Calculated properties

## Ni3In2Sb [P6/mmm]
r²SCAN results
volume per atom: 17.0 Å³/atom

## (0001) Hf7B10N2 surface [P-6m2]
r²SCAN results
work function φ: 4.22 eV

## (101) Cu2CdGeTe2S2 surface [C2]
r²SCAN results
surface formation energy: 0.40 J/m^2

## Hf4TiN5 [R-3m]
r²SCAN results
net magnetization: 0.00 μB/atom

## CuBe2GaTe4 [I-4]
r²SCAN results
optical dielectric constant calculated with r2SCAN: 8.65

## H2BPO5 [P1]
r2SCAN+D4 results
E_form: -2.01 eV/atom

## Sr3SnSe4 [Cmmm]
HSE06 results
calculated bandgap energy: 2.45 eV

## YScSi [I4/mmm], elements: metals
r²SCAN results
minimum anti-site pair energy: 0.94 eV

## Sr14Sn3As12 [R3]
r2SCAN+rVV10 results
modulus of rigidity (G): 27 GPa
modulus of elasticity in tension: 66 GPa

## Y6VO12 [R-3]
r²SCAN results
crystal elongation from the Wulff construction: 1.24
flatness of the Wulff polyhedron: 1
largest {hkl} Wulff area fraction: 82 %
weighted surface energy γ̄ (Wulff shape): 0.70 J/m^2
formation energy E_f of 5 nm NPs: -3.407 eV/atom
sphericity of the equilibrium crystal shape: 0.84

## Y2HgS4 [Fd-3m]
r²SCAN results
calculated density: 4.70 g/cm³
E_coh: 4.70 eV/atom

## (-311) Hf9Ta7N24 surface [P-1]
r²SCAN results
surface formation energy: 1.23 J/m^2

## Ni9Si2As [P-3m1]
r²SCAN results
modulus of rigidity (G): 109 GPa
modulus of elasticity in tension: 282 GPa

## CaAl3 [P63/mmc]
r2SCAN+rVV10 results
E_form: -0.20 eV/atom

## KCoGa5 [Cmcm]
r2SCAN+rVV10 results
calculated density: 5.00 g/cm³
E_coh: 3.09 eV/atom
DOS at the Fermi level: 0.387 per eV per atom

## cadmium pyrotantalate [Fd-3m]
r2SCAN+U, scaled to measurement results
Mn²⁺ luminescence energy from r2SCAN+U: 2.35 eV

## barium yttrium oxide [Pnma]
r²SCAN results
electron effective mass m*: 0.67 m_e

## rubidium tantalate [R3m]
r²SCAN results
calculated density: 7.87 g/cm³
formation energy with respect to competing phases: 21 meV atom⁻¹
E_coh: 6.28 eV/atom

## NaCl-type lanthanum monoxide
r²SCAN results
calculated density: 7.55 g/cm³
formation energy with respect to competing phases: 15 meV atom⁻¹
E_coh: 6.44 eV/atom
DOS at the Fermi level: 0.52 per eV per atom

## strontium scandate [Cmcm]
r²SCAN results
E_form: -3.62 eV/atom

## CaCe2NdAl3SiO12 [C2/c]
r2SCAN+U results
E_form: -3.56 eV/atom

## (001) Au2AsP2 surface [C2/m]
r²SCAN results
work function φ: 4.83 eV

## Ni2TiIn [Pmma]
r²SCAN results
volume per atom: 14.3 Å³/atom

## RbZn2VMoO8 [R3]
r²SCAN results
bulk elastic modulus: 31 GPa